Compound; Space group; Case; Method; Remark; Result
Ru; P63/mmc; solute Mo on the (0001) surface, unreconstructed, with the A step (close-packed, with a square microfacet), on the vicinal (01-19) surface with terraces 10.5 Å wide on average, between A and B steps in turn, one Mo per 8.1 Å of step, with Mo attached to the step as an adatom; PBEsol; converged only to about 0.04 eV; change in work function (Φ − Φ_clean) -0.11 eV
SiH3(NEt2) adsorbed on bare NiSi(010), in the setting Pnma, whose b is the shortest axis; -; molecular adsorption, coverage 0.89 nm⁻²; vdW-DF2; "the thin slab distorts; the surface is metastable, as it has a lower form"; shortest bond from adsorbate Si to surface Ni 2.27 Å
B3 aluminum antimonide; -; Ni in an interstitial position (Ni_i), neutral, defect concentration 1 × 10²⁰ cm⁻³; PBEsol (partly with r2SCAN force constants) + T-matrix and Boltzmann transport; the same calculation in r2SCAN missed its lab check; "average inverse relaxation time for phonon-defect scattering at 0.5 THz 0.047 ns⁻¹; average inverse relaxation time for phonon-defect scattering at 1 THz 1.6 ns⁻¹; average inverse relaxation time for phonon-defect scattering at 1.5 THz 52 ns⁻¹; average inverse relaxation time for phonon-defect scattering at 2 THz 66 ns⁻¹; average inverse relaxation time for phonon-defect scattering at 3 THz 38 ns⁻¹"
HfCl3(NiPr2)(g) dissociating to HfCl3(g) and NiPr2(g); -; -; PBE0-D3(BJ)//ωB97X-D3(BJ); not checked against measurements; bond dissociation energy D_0 4.21 eV